PBEsol predicts that tetragonal Ir4GeSi (P4/mmm, tetragonal) has a calculated bandgap energy of 0.00 eV. DD-RSH-CAM predicts that 3R-tungsten disulphide has a calculated bandgap energy of 1.73 eV. Experiment gives it an optical gap of 2.07 eV (3R). HSE06 gives Y2NS (R3m) a calculated bandgap energy of 0.00 eV. M11 gives rhombohedral Pb2SbI (R-3m, rhombohedral) a calculated bandgap energy of 4.46 eV. DD-RSH-CAM predicts that tetragonal Li2AgAsS4 (I-42m, tetragonal) has a calculated bandgap energy of 3.23 eV. LC-ωPBE predicts that rhombohedral Ba2SSe (R3m, rhombohedral) has a calculated bandgap energy of 7.74 eV. HSE06 gives monoclinic InAl2PAs2 (Cm, monoclinic) a calculated bandgap energy of 1.97 eV. GW (G0W0 from HSE06) gives trigonal LiRuF6 (P312, trigonal) a calculated bandgap energy of 5.91 eV. HSE06 predicts that monoclinic Mg2CdHgSe4 (Pm, monoclinic) has a calculated bandgap energy of 1.75 eV. DD-PBE0 gives rhombohedral K3Cu3P2 (R-3m, rhombohedral) a calculated bandgap energy of 2.19 eV. vdW-DF3-opt2 predicts that trigonal SnGePb4 (P3m1, trigonal) has a calculated bandgap energy of 0.00 eV. LDA gives tetragonal Ag2CdVTe4 (I-42m, tetragonal) (-1% uniaxial strain along [001]) a calculated bandgap energy of 0.00 eV.